DFT results

P42/nmc tetragonal HfO2, La on 6.25% of cation sites, compensating O vacancies on 1.56% of O sites, clamped to the polar phase's (111) plane at -2% biaxial strain, in its own lowest orientation, one quasi-random Hf30La2O63 cell by r²SCAN+rVV10 (remark: the tetragonal cell is distorted, and is tetragonal only on average) -> mean in-plane stress (tensile positive) -3.6 GPa
Ti in P6_3/mmc, hexagonal, alternating A- and B-type close-packed steps on the (0001) surface, unreconstructed, one layer high, from the vicinal (01-14) surface with terraces 5.0 Å wide, with two sorts of step in turn, for the Ti atom with 11 neighbours within 3.41 Å by PBEsol -> z − z_bulk (z along the outward normal of the vicinal surface) -0.07 Å, mean bond strain with respect to the bulk crystal -0.7 %, centroid of the occupied d-projected DOS with respect to E_F -1.20 eV